DFT results

Cd2HgS2Se in P3m1 by LDA => elastic constant C44 14.55 GPa, Poisson's ratio (Hill average) 0.376, longitudinal speed of sound in a polycrystal 3.690 km/s, transverse speed of sound in a polycrystal 1.643 km/s, elastic Debye temperature 187.3 K
Co2Ag2Ru in I4mm by PBEsol => volume 13.5 Å³ per atom
Hg2Mg3SSe4 in R3m by PBEsol (remark: doubtful: the gap is so narrow that the bands may be crossed or inverted) => computed band gap 0.14 eV
Ru3Pt intermetallic in Imm2, shear strain of +1.5% between the [100] and [010] directions by PBEsol => computed band gap 0.00 eV
Ca3MgGe6 in Pm by PBEsol => volume 26.1 Å³ per atom
zinc-blende SiSn, (111) biaxial strain, ε∥ = +1.5%, ε⊥ = 0 by evGW0@r²SCAN => computed smallest direct gap 1.093 eV
scandium selenide Sc2Se in P-3m1 by r²SCAN+rVV10 => formation energy -1.14 eV per atom
lithium tungsten oxide Li4WO5 in I4 by HSE06 => bulk modulus 64 GPa